Calculated properties

KTaO3 (space group Pm-3m), S substituting for O, 8.33% S; HSE06; average distance from the dopant site to its 2 nearest neighbors: 2.440 Å; relative change in volume per atom: 9.771 %
Sc6RuTe2 (space group P31m), Se substituting for Te, 1 in 6; HSE06; substitution energy: -0.5 eV